Simulation summary

Within r2SCAN, H interstitial in amorphous In-Hf-O (In:Hf = 5:1) (charge state -1, H–In bond lengths 1.80, 1.88 and 2.20 Å, nearest H–O distance 2.19 Å) (remark: a learned potential made the glass; this method's wavenumbers just missed their lab check) is found to have a highest harmonic wavenumber of H of 1752 cm^-1 and a Bader atomic charge of H of -0.44 e.